HSE06 run on CoNi2 in Immm (remark: doubtful: it includes the strain energy of another functional's geometry) finished: heat of formation = -0.08 eV per atom
PBEsol run on U3As4 in I-43d, neutral interstitial C atom, 28-atom cell, As-rich finished: formation energy E_f = 1.65 eV
HSE12s run on HfSnTe4 in P3m1 finished: D(E) averaged from about 0.4 eV below to about 0.4 eV above EF = 0.196 states/eV per atom
r²SCAN+rVV10 run on TiVC (100) in I-4m2, 4.1 Å film finished: ionization potential (IP) = 3.72 eV
r²SCAN run on La4Sn2O (100) in I4/mmm, 12.1 Å film finished: D(E) averaged from about 0.2 eV below to about 0.2 eV above EF = 1.078 states/eV per atom
B3LYP run on Ga2GeO5 in Pnnm, Se incorporated on the O sublattice (site 2 of 4), 1 in 20 finished: calculated maximum bandgap in the neighbourhood of the Fermi energy = 3.496 eV, calculated ε(lowest unoccupied) − ε(highest occupied) = 3.496 eV
SevenNet-l3i5+D3(BJ) (machine-learned potential) run on InGaAlN3 in Imm2 finished: volume per atom = 12.4 A^3/atom
PBEsol run on Ba5RhAu2 in Pbam, (100) surface, 9.0 Å film finished: workfunction = 2.34 eV
r²SCAN run on MgCdZnSe3 in Cm, neutral Mg vacancy, 36-atom cell finished: mean radial shift ⟨Δr⟩ of the defect's first neighbours (negative if inward) = -0.070 Å, maximum atomic displacement in the host lattice = 0.170 Å
HSE12 run on CsNa2CuS2 (100) in I4/mmm, 9.9 Å film finished: calculated energy band gap = 2.83 eV
HSE06 run on Mg3Nb6O11 in P-3m1, Be incorporated on the Mg sublattice (4-fold site), 1 in 9 (remark: doubtful: it includes the strain energy of another functional's geometry) finished: energy of substitution = 1.38 eV
optB88-vdW run on ordered Si0.5Ge0.5 in P-6m2, As incorporated on the Ge sublattice (site 1 of 3), 1 in 24 (remark: doubtful: it includes the strain energy of another functional's geometry) finished: energy of substitution = 0.39 eV
PBEsol run on PuRuB4 in Cmmm, W incorporated on the Pu sublattice, 1 in 4 (remark: not the ground state) finished: a-axis length = 7.258 Å, unit cell dimension b = 9.299 Å, c lattice constant = 3.406 Å, avg. dopant–NN distance (18 neighbors) = 2.707 Å, relative change in volume per atom = -3.406 %
LDA run on Cu2ZnSiS3Te in Cm (remark: doubtful: it includes the strain energy of another functional's geometry) finished: heat of formation = -0.45 eV per atom
r²SCAN run on ordered GaP0.6As0.4 (100) in C2, 8.7 Å film finished: ionization potential (IP) = 4.95 eV
r²SCAN+rVV10 run on Ba4Ru3O10 in Cmce, Fe incorporated on the Ru sublattice (site 1 of 2), 1 in 6 (remark: doubtful: it includes the strain energy of another functional's geometry) finished: energy of substitution = -1.02 eV
MEAM (force field) run on Pd13Ni2 in P-1 finished: volume per atom = 14.3 A^3/atom
r²SCAN+rVV10 run on ferric titanate (Fe2TiO5) in C2/c finished: largest atomic spin magnetic moment = 3.853 Bohr magnetons
PBEsol run on BaY2Ag3 in P4/mmm finished: bulk modulus B = 53 GPa
HSEsol run on Cs4IrO4 in C2/m, (010) surface, 13.3 Å film finished: magnetic moment = 0.33 μB/atom
PBEsol run on Sc2Hf2Zr in R-3m, neutral antisite Zr on the Sc sublattice, 35-atom cell finished: D(E) averaged from about 0.4 eV below to about 0.4 eV above EF = 1.446 states/eV per atom
LDA run on CdPb3S4 in Pm-3m finished: volume per atom = 23.9 A^3/atom
r²SCAN run on Mn3V9Si4 in Pm-3m (remark: doubtful) finished: magnetic moment = 0.51 μB/atom
AM05 run on As3Se2 in R-3m, Pb substituting for As (3-fold site), 1 in 21 (remark: doubtful: it includes the strain energy of another functional's geometry) finished: energy of substitution = -0.33 eV
HSE06 run on Li4La3SbO8 in I4mm finished: hole eff. mass (directional harmonic avg.) = 0.192 mₑ
HSE06 run on Mg2Ir5GaB2 in P4/mbm, In incorporated on the Ga sublattice, 1 in 4 (remark: doubtful) finished: D(E) averaged from about 0.4 eV below to about 0.4 eV above EF = 0.204 states/eV per atom
PBEsol run on InGa5P4As2 in C222, Si incorporated on the As sublattice, 1 in 4 finished: energy of substitution = 1.36 eV
SOGGA run on MgSc2Au4In (11-20) in R-3m, 9.4 Å film finished: D(E) averaged from about 0.2 eV below to about 0.2 eV above EF = 0.634 states/eV per atom
WC run on ScPtGe (001) in Pnma, 14.8 Å film (remark: doubtful: it includes the strain energy of another functional's geometry) finished: E_surf = 1.92 J/m^2
PBEsol run on ScZr2In3 in Cmmm finished: volume per atom = 21.3 A^3/atom
optB88-vdW run on SnSi3C in R3m finished: D(E) averaged from about 0.4 eV below to about 0.4 eV above EF = 0.142 states/eV per atom
HSE06 run on TiCu2Ge in P4/mmm, neutral interstitial B atom, 32-atom cell finished: D(E) averaged from about 0.4 eV below to about 0.4 eV above EF = 0.330 states/eV per atom